At the PBE+D3 level, InBAl2Sb2AsP (space group Pmm2, no. 25) ((1+1) SL) shows a density of states within about 0.4 eV of the Fermi level of 0.062 states/eV per atom. According to WC, Pb4MnFeSe4Te2 (space group P3m1) (2 + 2 superlattice) has a density of states within about 0.4 eV of the Fermi level of 0.390 states/eV per atom, a spin polarisation near the Fermi level of -51.04 % and a largest spin moment on one atom of 4.531 μB. At the SCAN level, TaSnC2 (space group P3m1, no. 156) ((2+2) SL) shows a density of states within about 0.4 eV of the Fermi level of 0.209 states/eV per atom. According to PBEsol, Fe2PtNi (space group P4/mmm, no. 123) has a density of states within about 0.4 eV of the Fermi level of 0.793 states/eV per atom, a spin polarisation near the Fermi level of -28.03 % and a largest spin moment on one atom of 2.788 μB. At the r2SCAN level, Ir2Au3 (space group Immm) shows a density of states within about 0.4 eV of the Fermi level of 1.102 states/eV per atom. At the PBE level, SnSi2 (space group Imma) shows a density of states within about 0.4 eV of the Fermi level of 0.137 states/eV per atom. According to PBEsol, scandium nitride (ScN) (space group Fm-3m, no. 225) has a density of states within about 0.4 eV of the Fermi level of 0.042 states/eV per atom. According to WC, MnFeNi2 (space group I4/mmm, no. 139) has a density of states within about 0.4 eV of the Fermi level of 1.171 states/eV per atom, a spin polarisation near the Fermi level of -22.69 % and a largest spin moment on one atom of 3.097 μB. According to revTPSS, MnNiSTe (space group P3m1) (remark: doubtful) has a density of states within about 0.4 eV of the Fermi level of 0.410 states/eV per atom, a spin polarisation near the Fermi level of 42.22 % and a largest spin moment on one atom of 3.875 μB. At the r2SCAN level, TiWAl2Co2 (space group Imm2, no. 44) ((1+1) SL) shows a density of states within about 0.4 eV of the Fermi level of 1.076 states/eV per atom. According to PBE, PdPtGe2 (space group Pmc21, no. 26) ((1+1) SL) has a density of states within about 0.4 eV of the Fermi level of 0.297 states/eV per atom. At the PBE level, Fe2Co2PdPtNi2 (space group Pmmm, no. 47) ((1+1) SL) shows a density of states within about 0.4 eV of the Fermi level of 0.765 states/eV per atom, a spin polarisation near the Fermi level of -52.58 % and a largest spin moment on one atom of 2.939 μB. At the r2SCAN level, Nb2CN (space group P4/nmm) shows a density of states within about 0.4 eV of the Fermi level of 0.401 states/eV per atom. According to PBEsol, LaYNi2C4 (space group Pmm2, no. 25) ((2+2) SL) has a density of states within about 0.4 eV of the Fermi level of 0.389 states/eV per atom. At the LDA level, Ag3Au3InSn (space group P-6m2) (3 + 3 superlattice) (remark: doubtful: the average over energy may be far from the value at the Fermi level itself, and can even change the other way) shows a density of states within about 0.4 eV of the Fermi level of 0.300 states/eV per atom. According to LAK, AgCuPdSn (space group Pmn21) has a density of states within about 0.4 eV of the Fermi level of 0.355 states/eV per atom. According to r2SCAN, NbGa3 (space group I4/mmm) has a density of states within about 0.4 eV of the Fermi level of 0.166 states/eV per atom. According to PBEsol, CuNiMnIn (space group P4/mmm, no. 123) ((2+2) SL) has a density of states within about 0.4 eV of the Fermi level of 0.555 states/eV per atom, a spin polarisation near the Fermi level of -28.08 % and a largest spin moment on one atom of 3.549 μB. At the PBEsol level, Fe4MnPtPd2 (space group Pmmm, no. 47) ((2+2) SL) (remark: doubtful) shows a density of states within about 0.4 eV of the Fermi level of 1.198 states/eV per atom. According to r2SCAN, TiCrCoNiSb2 (space group R3m, no. 160) ((1+1) SL) has a density of states within about 0.4 eV of the Fermi level of 0.403 states/eV per atom, a spin polarisation near the Fermi level of 89.22 % and a largest spin moment on one atom of 3.360 μB. According to PBEsol, VMoN2 (space group P-3m1, no. 164) has a density of states within about 0.4 eV of the Fermi level of 0.471 states/eV per atom. At the PBEsol level, CsCl-type TaMo ((1+1) SL) shows a density of states within about 0.4 eV of the Fermi level of 0.665 states/eV per atom, a Drude plasma energy (mean over directions) of 8.168 eV and a resistivity times mean free path, ρλ (mean over directions) of 6.709 10⁻¹⁶ Ω m². At the BLYP level, Cu3PdN (space group Pm-3m, no. 221) shows a density of states within about 0.4 eV of the Fermi level of 0.135 states/eV per atom. At the PW91 level, InGaPSb (space group P3m1, no. 156) shows a density of states within about 0.4 eV of the Fermi level of 0.178 states/eV per atom. At the LDA level, RuPtIr2Co2 (space group Pm, no. 6) ((1+1) SL) shows a density of states within about 0.4 eV of the Fermi level of 1.271 states/eV per atom, a spin polarisation near the Fermi level of -7.92 % and a largest spin moment on one atom of 1.271 μB. At the LDA level, LiMg (space group P-3m1) (4 + 4 superlattice) shows a density of states within about 0.4 eV of the Fermi level of 0.426 states/eV per atom. According to LDA, Y2Al2SiGe (space group Amm2, no. 38) ((1+1) SL) has a density of states within about 0.4 eV of the Fermi level of 0.286 states/eV per atom. According to LDA, NiRuSi4 (space group P4/mmm, no. 123) ((1+1) SL) has a density of states within about 0.4 eV of the Fermi level of 0.350 states/eV per atom. According to r2SCAN, SrCaN (space group P2/m, no. 10) ((1+1) SL) has a density of states within about 0.4 eV of the Fermi level of 0.285 states/eV per atom. At the PBE level, AuPd2 (space group P-3m1, no. 164) shows a density of states within about 0.4 eV of the Fermi level of 1.019 states/eV per atom. At the r2SCAN level, CuRuRhNiAl4 (space group Pmm2) (1 + 1 superlattice) shows a density of states within about 0.4 eV of the Fermi level of 0.406 states/eV per atom. At the r2SCAN+rVV10 level, HfZrN2 (space group C2/m, no. 12) shows a density of states within about 0.4 eV of the Fermi level of 0.295 states/eV per atom.